GaRhSr [P4/nmm], (101) facet, t_film = 3.7 Å / DFT (r2SCAN) / average nearest-neighbour interatomic distance 2.625 Å / slab thickness d between the centres of the outermost atoms 3.113 Å / minimum nearest-neighbour distance 2.424 Å
Zn3HgSTe3 [P3m1], (11-20) facet, t_film = 8.5 Å / DFT (PBEsol) / ionisation energy 5.26 eV
Pb4MgS2Se3 [Cm], Bi_{Pb} center (site 4 of 4), 1 out of 12 / mBEEF (remark: doubtful: it includes the strain energy of another functional's geometry) / substitution energy 1.39 eV
ZnCd2S2Te [P3m1], neutral V_{Cd} center (site 1 of 4), calculated in a cell of 36 atoms / DSH (remark: doubtful: the k-mesh, or the interpolation on it, may be too coarse) / calculated largest E_g near the Fermi energy 1.460 eV
SnBeSb2, (110)-oriented slab, slab thickness of about 11 Å, indexed in the ordered cell, Sb atoms nearest the surface replaced with As / HISS / CBM depth below vacuum 4.59 eV
Ag2Ba2S2Se [C2/m], (001) facet, t_film = 5.9 Å / DFT (r2SCAN) / CBM depth below vacuum 2.31 eV
layered hexagonal MoMgN2, Ca_{Mo} center, 1 out of 8 / hybrid DFT (HSE06) (remark: doubtful: the moment doesn't fit the electron count, so bands are partly filled on this k-mesh) / calculated HOMO-LUMO energy gap ΔE_HL 0.000 eV / total spin magnetic moment of the cell 2.222 μ_B / maximum atom-resolved spin moment 0.411 μ_B
NpSeO5 [P21/m], two-dimensional (2D) nanosheet, thickness of 2 layers / r2SCAN+D3(BJ) / maximum atom-resolved spin moment 0.769 μ_B
Ni3NbCa2As4 [P-4m2] / DFT (PBEsol) / density of states within about 0.4 eV of the Fermi energy 0.492 states/eV per atom
Al3Cu2NiIr2 [Cmm2] / MS-B86bl / density of states within about 0.4 eV of the Fermi energy 0.507 states/eV per atom
Ni2PdB [Cmcm], C_{B} center, 1 out of 6 / r2SCAN+SOC (remark: doubtful: it includes the strain energy of another functional's geometry) / substitution energy 1.74 eV
SrSiAs2 [I-42d], (110) facet, t_film = 10.1 Å / N12-SX (remark: doubtful: it includes the strain energy of another functional's geometry) / surface formation energy 0.53 J/m2
Sc4PS4 [I4/m], neutral V_{S} center, 36-atom host supercell, chemical potentials taken from the elemental phases / DFT (r2SCAN) / ΔE_f 4.65 eV
TaHf3C2N2 [Cmmm] / DFT (r2SCAN) / density of states within about 0.4 eV of the Fermi energy 0.268 states/eV per atom
ZnSr2Ge2OS6 [P-421m], N_{S} center (next to 1 Ge), 1 out of 12 / DFT (r2SCAN) / a-axis length 9.441 Å / c-axis lattice parameter 6.125 Å / average distance from the impurity site to its closest neighbour 1.814 Å / relative change in volume per atom -1.470 %
Fe2AlSi [P4/mmm], Cu substituting for Fe, 1 in 16 / r2SCAN+rVV10 (remark: doubtful: it includes the strain energy of another functional's geometry) / substitution energy -0.02 eV
ZnIr2Cr [P4/mmm], (110) facet, t_film = 5.8 Å / DFT (PBEsol) (remark: doubtful) / surface formation energy 2.93 J/m2
AlZn4Cu4 [I4/mmm], (100) facet, t_film = 7.8 Å / hybrid DFT (HSE06) / work function 4.07 eV
GaInSTe [P-3m1], two-dimensional (2D) nanosheet, thickness of 2 layers / r2SCAN+D3(BJ) / CBM depth below vacuum 4.42 eV
Cd8S3Se3Te2 [Pm] / hybrid DFT (HSE06) / calculated largest E_g near the Fermi energy 1.278 eV / calculated HOMO-LUMO energy gap ΔE_HL 1.278 eV
Ti3Co2 [P4/mmm], (110) surface, 4.2 Å film / DFT (PBEsol) (remark: doubtful: two programs disagree under PBEsol) / density of states within about 0.2 eV of the Fermi energy 1.046 states/eV per atom / maximum atom-resolved spin moment 0.000 μ_B
Mg3MoN4 [C2/m] / DFT-LDA / calculated E_g (direct) 2.331 eV
BeSnPbSe3 [P21/m] / DFT (PBEsol) / a-axis length 8.841 Å / unit-cell edge length b 3.953 Å / c-axis lattice parameter 8.993 Å / D_calc 6.102 g/cm3 / average nearest-neighbour interatomic distance 2.529 Å / lattice angle β of the conventional cell 97.97 degrees
MoHfN [P3m1], neutral V_{Hf} center, calculated in a cell of 27 atoms / DFT (r2SCAN) / density of states within about 0.4 eV of the Fermi energy 0.450 states/eV per atom